| Compound | System | Theory | Remark | Result |
|---|---|---|---|---|
| gaseous RuCpEt(CO)2 | - | PBE0-D3(BJ) | - | shortest Ru-C distance (centre to ligand) 1.850 Å; longest Ru-C distance (centre to ligand) 2.274 Å; intrinsic atomic orbital charge on the central Ru 0.64 e; Bader charge on the central Ru 0.78 e |
| a-InGaO (In:Ga = 1:5) | O atom (neighbours Ga at 1.87 Å (which has 5 O), Ga at 1.88 Å (4 O), Ga at 1.96 Å (4 O); 2.87 Å from the defect) at an O vacancy (charge +2; the missing O was bonded to 2 In and 2 Ga; nearest metals Ga at 2.0 Å, In at 2.4 Å, In at 3.0 Å, Ga at 3.1 Å and In at 3.3 Å) | r2SCAN meta-GGA | not checked against measurements; a learned potential made the glass; includes a lasting rearrangement of the glass; without the cell's charged background, about 0.2 eV higher per unit of positive charge; with the core hole its sign may differ | initial-state O 1s binding-energy shift (relative to its element's mean in the defect-free film) 0.26 eV; initial-state O 1s binding-energy shift (relative to the same atom without the defect) 0.76 eV |